Simulation summary

crystal & symmetry & functional & density [g/cm³] & energy above competing phases [meV/atom] & cohesive energy [eV/atom] & experiment \\
\hline
moissanite-6H (silicon carbide) & - & DFT-r2SCAN & 3.22 & -300 & 6.44 & density 3210 kg/m³ (6H, 300 K), cohesive energy 6.34 eV per atom (6H) \\
Cd$_{2}$BaP$_{2}$ & P$\bar{3}$m1 & DFT-r2SCAN & 5.48 & -85 & 2.95 & - \\